ordered Sn0.5Si0.5C in P3m1, no. 156 was studied in DFT-PBEsol (remark: without LO-TO splitting), where its highest zone-center phonon equals 795 cm-1.
ordered Hf0.5Zr0.5N in Pmmn, no. 59 ((001)-plane biaxial strain: +2%) was studied in DFT-r2SCAN, where its longest distance from Hf to its first shell of neighbours equals 2.294 Å and its strain normal to the (001) plane equals -1.030 %.
indium monosulfide (InS) in I4/mcm, no. 140 was studied in DFT-r2SCAN, where its formation energy equals -0.6 eV/atom. When InS (Pnnm) is measured, the formation enthalpy is -133.9 kJ/mol (298 K).
Within MACE-MPA-0 (machine-learned potential), Pb3CdSn2S6 in Cmmm (+0.75% biaxial strain in the (100) plane) is found to have an energy relative to the unstrained cell of 1.029 meV/atom and a mean in-plane stress, positive in tension of 0.837 GPa.
Within PW91, ZrNbN2 in P4/mmm (+3.6% biaxial strain in the (001) plane, other dimensions held) is found to have a calculated band gap of 0.0 eV.
AlIn2P3 in P3m1, no. 156 (lattice fixed to that of In2AlAs3) was studied in PET-OMAD-S (machine-learned potential), where its elastic constant C44 equals 28.31 GPa, its Poisson's ratio (Hill average) equals 0.194, its longitudinal speed of sound in a polycrystal equals 4.783 km/s, its transverse speed of sound in a polycrystal equals 2.948 km/s and its elastic Debye temperature equals 325.2 K.
Within DFT (LDA), an ultrathin sheet of Bi2ZnTe4 is found to have an electron affinity of 4.6 eV.
Within MACE-MPA-0 (machine-learned potential), ordered W0.75Mo0.25O3 in Pmm2, no. 25 ((001)-plane biaxial strain: -1.6%) is found to have a volume of 14 Å³/atom.